Simulation summary

Calculations on a neutral Nb-on-Hf antisite in TiHfNbC3 (P3m1) (24-atom cell, from the pure elements) with PET-OMat-S (machine-learned potential) yield a formation energy of 0.86 eV.
Calculations on a neutral Ce vacancy in Th2CeO6 (Immm) (36-atom cell, from the pure elements) with SevenNet-l3i5+D3(BJ) (machine-learned potential) yield a formation energy of 17.40 eV.
Calculations on a neutral germanium-site vacancy (next to 4 Ge) in tetragonal Si3Ge5 (P-42m) (under -1% of biaxial strain in the (001) plane, 32-atom cell, Si-rich) with PBE yield a formation energy of 2.58 eV.
Calculations on a neutral P vacancy (site 1 of 3) in Al2PAs (Cm) (36-atom cell, from the pure elements) with r2SCAN (remark: doubtful) yield a formation energy of 4.76 eV.